compound	space group	functional	CIELAB lightness L*	a* value	color parameter b*	CIELAB chroma C*
trigonal SnPd₆Y₂	P3̄m1	DFT-r2SCAN	80	-2	4	5